surface reaction SiCH₃* + H* → CH₄* + Si* on the Ni/Si-terminated NiSi(111) surface
functional: rev-vdW-DF2
TS C···Si distance (bond cleavage): 2.22 Å
d(C–H) at the transition state for the incipient bond: 1.40 Å
imaginary frequency of the transition state (magnitude, rigid slab): 1349 cm^-1
net atomic Bader charges summed over the adsorbate in the transition state: 0.04 e
ZPE correction to the forward barrier: -0.09 eV

fragmentation of surface-bound SiCl$_{3}$CH$_{3}$ into surface-bound CH$_{3}$ and SiCl$_{3}$ on the Si-terminated (021) plane of C49-type TiSi$_{2}$ (a shortest, b longest)
functional: rev-vdW-DF2
TS C···Si distance (bond cleavage): 2.28 Å
imaginary frequency of the transition state (magnitude, rigid slab): 449 cm^-1
net atomic Bader charges summed over the adsorbate in the transition state: -0.40 e
ZPE correction to the forward barrier: -0.07 eV

SiICH$_{3}$(a) → CH$_{3}$(a) + SiI(a) at the Si-terminated TaSi$_{2}$(10$\bar{1}$2) surface
functional: rev-vdW-DF2
remark: the surface itself rearranges
TS C···Si distance (bond cleavage): 2.54 Å
imaginary frequency of the transition state (magnitude, rigid slab): 135 cm^-1
net atomic Bader charges summed over the adsorbate in the transition state: -0.62 e
ZPE correction to the forward barrier: -0.05 eV

SiH$_{2}$CH$_{2}$CHCH$_{2}$(a) → CH$_{2}$CHCH$_{2}$(a) + SiH$_{2}$(a) at the Si-terminated CoSi$_{2}$(111) surface
functional: rev-vdW-DF2
TS C···Si distance (bond cleavage): 2.48 Å
imaginary frequency of the transition state (magnitude, rigid slab): 156 cm^-1
net atomic Bader charges summed over the adsorbate in the transition state: -0.25 e
ZPE correction to the forward barrier: -0.01 eV

the reaction SiI2CH2CHCH2* → CH2CHCH2* + SiI2* on Si-terminated MnP-type RhSi(011) (axes b < a < c)
functional: rev-vdW-DF2
remark: the barrier may be far too high, as the path may not begin at the reactant's lowest pose
TS C···Si distance (bond cleavage): 2.69 Å
imaginary frequency of the transition state (magnitude, rigid slab): 79 cm^-1
net atomic Bader charges summed over the adsorbate in the transition state: -0.18 e
ZPE correction to the forward barrier: -0.01 eV

elementary step SiC* -> C* + Si* on the Ru(0001) surface
functional: rev-vdW-DF2
TS C···Si distance (bond cleavage): 2.39 Å
imaginary frequency of the transition state (magnitude, rigid slab): 150 cm^-1
net atomic Bader charges summed over the adsorbate in the transition state: -0.14 e
ZPE correction to the forward barrier: -0.01 eV

SiCHCH$_{2}$* → CH$_{2}$CH* + Si* on Cu(111)
functional: rev-vdW-DF2
remark: the saddle has no imaginary mode on a rigid slab
TS C···Si distance (bond cleavage): 3.18 Å
net atomic Bader charges summed over the adsorbate in the transition state: -0.04 e
ZPE correction to the forward barrier: -0.05 eV

SiCl$_{3}$CH$_{3}$* decomposition to CH$_{3}$* + SiCl$_{3}$* on an Si-terminated PtSi(011) slab with axes labelled so that b < a < c
functional: rev-vdW-DF2
TS C···Si distance (bond cleavage): 2.17 Å
imaginary frequency of the transition state (magnitude, rigid slab): 486 cm^-1
net atomic Bader charges summed over the adsorbate in the transition state: -0.26 e
ZPE correction to the forward barrier: -0.06 eV

the reaction SiCl2CH2CHCH2* → CH2CHCH2* + SiCl2* on Co/Si-terminated CoSi(100)
functional: rev-vdW-DF2
TS C···Si distance (bond cleavage): 2.50 Å
imaginary frequency of the transition state (magnitude, rigid slab): 140 cm^-1
net atomic Bader charges summed over the adsorbate in the transition state: -0.54 e
ZPE correction to the forward barrier: -0.03 eV

SiCl$_{2}$CH$_{3}$(a) → CH$_{3}$(a) + SiCl$_{2}$(a) at the Si-terminated NbSi$_{2}$(10$\bar{1}$2) surface
functional: rev-vdW-DF2
TS C···Si distance (bond cleavage): 2.25 Å
imaginary frequency of the transition state (magnitude, rigid slab): 233 cm^-1
net atomic Bader charges summed over the adsorbate in the transition state: -0.68 e
ZPE correction to the forward barrier: -0.04 eV

surface step SiCl$_{2}$CH$_{3}$(ads) → CH$_{3}$(ads) + SiCl$_{2}$(ads) on CsCl-structured RuSi(110) with mixed Ru/Si termination
functional: rev-vdW-DF2
TS C···Si distance (bond cleavage): 2.40 Å
imaginary frequency of the transition state (magnitude, rigid slab): 109 cm^-1
net atomic Bader charges summed over the adsorbate in the transition state: 0.00 e
ZPE correction to the forward barrier: -0.02 eV